Computed values

SrMn3I8 in R-3m | r²SCAN+U+rVV10 | cell volume per atom: 37 Å³ per atom
Nd4N2Se3 in C2/c | DFT-r2SCAN | elastic modulus c44: 33.2 GPa | elastic modulus c55: 40.8 GPa | elastic modulus c66: 35.6 GPa | elastic modulus c15: 4.1 GPa | elastic modulus c25: -12.8 GPa | elastic modulus c35: -11.0 GPa
BaAgBi in P6_3/mmc | r²SCAN+rVV10 | partial DOS of Ba 5d states at EF per eV and Ba atom: 0.001 | partial DOS of Ag 4d states at EF per eV and Ag atom: 0.001 | partial DOS of Bi 6s states at EF per eV and Bi atom: 0.00 | partial DOS of Bi 6p states at EF per eV and Bi atom: 0.008
C22H14N4O4 in P-1 | r²SCAN+rVV10 shifted to the HSE06 gap | RI (long-wavelength limit): 2.20 | clamped-ion dielectric permittivity ε(∞): 4.82 | refractive index n (λ = 589 nm): 2.69 | optical birefringence (λ → ∞): 1.296 | birefringence at 589 nm: 2.135 | energy at which direct absorption first reaches 1 per micrometre: 1.99 eV
Na5MnS4 in Pmmn | DFT-r2SCAN | elastic modulus c11: 47.9 GPa | elastic modulus c12: 18.5 GPa | elastic modulus c13: 24.3 GPa | elastic modulus c22: 57.0 GPa | elastic modulus c23: 20.3 GPa | elastic modulus c33: 40.4 GPa
γ-CaP2O6 | DFT-r2SCAN | shear elastic modulus: 34.0 GPa | tensile modulus: 87.0 GPa | negative ratio of transverse to axial strain: 0.28 | mass per unit volume: 2.79 g/cm3 | modulus of hydrostatic compression: 63.1 GPa | universal anisotropy: 0.39; vs lab value: CaP2O6 (tetragonal): density 2.82 g/cm³; CaP2O6 (amorphous): Young's modulus 55.3 GPa (293 K)
Tl4CePu3S8 in R-3m | r²SCAN+rVV10 | magnetization M: 1.0 μ_B/atom
LaCe2Rh2Pd2Si4 in Immm | DFT-r2SCAN | Si 3p PDOS per atom integrated over occupied states: 2.8 | occupied Si 3p band centre relative to EF: -3.05 eV
FeNiGaAl in Pmmm | DFT-r2SCAN | imaginary dielectric function ε2 (interband only) at 3 eV: 11 | imaginary dielectric function ε2 (interband only) at 5 eV: 8.1
Eu8In3 in P-1 | DFT-r2SCAN | average atomic basin volume of europium from Bader analysis: 28.3 Å3 | average atomic basin volume of indium from Bader analysis: 53.4 Å3
VN in I4_1md | DFT-r2SCAN | electric field gradient (EFG) Vzz at vanadium nuclei: -1.33 ×10²¹ V/m² | EFG asymmetry parameter η at the V site: 0.01 | absolute value of the nuclear quadrupole coupling constant of vanadium: 1.68 MHz | highest-frequency V NQR line: 0.360 MHz | electric field gradient (EFG) Vzz at nitrogen nuclei: -0.69 ×10²¹ V/m² | EFG asymmetry parameter η at the N site: 0.39
Hg3SiTe2F6 in C2/m | DFT-HSE06 | calculated Eg (direct): 3.35 eV | bandgap calculated with spin–orbit coupling (SOC): 3.03 eV | calculated direct gap Eg,dir with spin-orbit coupling included: 3.28 eV
Na8CeSi6O18 in R-3m | DFT-r2SCAN | B/G: 2.21 | longitudinal elastic wave velocity (vl): 6.98 km/s | transverse sound velocity: 3.71 km/s | average sound velocity: 4.15 km/s | Debye temperature (ΘD): 528 K | κph,min: 1.5 W/(m K)
Ba2CaAu4Ge3 in P-4m2 | DFT-r2SCAN | Ba 5p PDOS per atom integrated over occupied states: 6.0 | occupied Ba 5p band centre relative to EF: -13.70 eV | Au 5d PDOS per atom integrated over occupied states: 9.7 | occupied Au 5d band centre relative to EF: -4.85 eV | Ge 4s PDOS per atom integrated over occupied states: 1.7 | occupied Ge 4s band centre relative to EF: -8.31 eV
Ti3Cu2Ga4 in C2/m | DFT-r2SCAN | electric field gradient (EFG) Vzz at copper nuclei: 0.60 ×10²¹ V/m² | EFG asymmetry parameter η at the Cu site: 0.20 | absolute value of the nuclear quadrupole coupling constant of copper: 3.22 MHz | highest-frequency Cu NQR line: 1.62 MHz
Zr2FeCo6 in C2/m | DFT-r2SCAN | heat of formation: -0.2 eV/atom